| Compound | Symmetry | System | Theory | Remark | Electron effective mass m* [m_0] | measured |
|---|---|---|---|---|---|---|
| elemental selenium (Se) | P3$_1$21, no. 152 | - | SCAN | - | 0.12 | - |
| Zn3SeTe2 | P3m1 | - | r2SCAN | - | 0.13 | - |
| CaSe2 | I4/mmm | - | PBE | doubtful: the gap is so narrow that the bands may be inverted | 0.32 | - |
| ordered Ge$_{0.5}$Si$_{0.5}$O$_2$ | Pmn2$_1$, no. 31 | under +4.5% shear between [001] and [100] | LDA | - | 0.39 | - |
| ordered AgCl$_{0.8}$Br$_{0.2}$ | I4/mmm, no. 139 | - | PBEsol | - | 0.24 | - |
| SnBaGe$_3$O$_9$ | P$\bar{6}$c2, no. 188 | - | PBEsol | - | 0.37 | - |
| 2H-tungsten(IV) selenide | - | - | r2SCAN+rVV10 | - | 0.50 | - |
| SiO2 | Cc | -4.5% uniaxial strain along [100] | PBE+D3 | - | 0.76 | SiO2 (amorphous): electron mass 0.5 m_e (film, tunnelling effective mass, thermally grown thin oxide, Fowler-Nordheim tunnelling) |
| Al$_7$P$_3$As$_2$Sb$_2$ | R3m, no. 160 | - | revTPSS | - | 0.33 | - |
| ordered MgGe$_{0.5}$Si$_{0.5}$O$_3$ | R3, no. 146 | - | PBEsol | - | 0.40 | - |
| Cu3In2AlO6 | P-3m1 | +1% biaxial strain in the (10-10) plane, other dimensions held | PBEsol | - | 0.53 | - |
| Zn$_5$CdS$_4$Se$_2$ | P3m1, no. 156 | ε_[1$\bar{1}$00] = +0.8%, uniaxial | PBE | - | 0.13 | - |